Computed values

Task: estimate the r2SCAN result for Ag3Al (space group No. 25) (remark: doubtful).
Answer: mean magnitude of the group velocity on the Fermi surface 9.713 10⁵ m/s